{"compound": "ε-Ti2N", "space_group": "P42/mnm", "system": "neutral Ti vacancy, 24-atom cell, N-rich", "method": "r²SCAN", "E_f [eV]": 1.62}
{"compound": "BiVSe₄", "space_group": "P2/m, monoclinic", "system": "2D form, 2 ML", "method": "LDA", "remark": "doubtful: the cells may differ in a second way, such as a distortion that only some of them made, so their differences needn't come from the stated change", "mean density of states in a window of roughly ±0.2 eV centred on EF [states/eV per atom]": 0.350}
{"compound": "ordered InAs₀.₇₅P₀.₂₅", "space_group": "P-43m, cubic", "method": "LDA", "average volume per atom [Å3/atom]": 27.0}
{"compound": "Y₂O₃", "space_group": "R-3c, rhombohedral", "system": "Hg-on-Y substitution (HgY), 1 of 12 replaced", "method": "GGA-PBEsol", "total spin magnetic moment of the cell [μ_B]": 1, "maximum local spin moment [μ_B]": 0.132}
{"compound": "Cr2Cl3Br3", "system": "sheet", "method": "GGA-PBEsol", "total magnetic moment per atom [μB/atom]": 0.75}
{"compound": "Ge₂SiN₄", "space_group": "P2₁/m, monoclinic", "method": "GGA-PBEsol", "calculated direct band gap [eV]": 2.813}
{"compound": "ordered AlTe₀.₅Se₀.₅", "space_group": "P6₃mc, hexagonal", "system": "P-on-Se substitution (PSe), 1 of 8 replaced", "method": "r²SCAN+D3(BJ)", "remark": "doubtful: the moment doesn't fit the electron count, so bands are partly filled on this k-mesh", "total spin magnetic moment of the cell [μ_B]": 0.558, "maximum local spin moment [μ_B]": 0.078}
{"compound": "ordered GaTe₀.₅Se₀.₅", "space_group": "R3m, rhombohedral", "system": "2D form, 1 monolayer", "method": "LDA", "effective mass of electrons [mₑ]": 0.15}
{"compound": "Ag2Al2SeS3", "space_group": "C2", "method": "LDA", "directionally averaged hole effective mass (harmonic mean) [mₑ]": 0.519, "mixing enthalpy with respect to I-42d AgAlSe₂ and I-42d AgAlS₂ [meV atom⁻¹]": 3.471}
{"compound": "Ni₂GeNb", "space_group": "Pmmn, orthorhombic", "system": "(100) face, 8.0 Å slab", "method": "GGA-PBE", "calculated band gap [eV]": 0.00}
{"compound": "α-LiBi", "method": "WC", "mean density of states in a window of roughly ±0.4 eV centred on EF [states/eV per atom]": 0.317}
{"compound": "HfCl₄", "space_group": "P2/c, monoclinic", "method": "optB88-vdW", "calculated band gap [eV]": 3.81}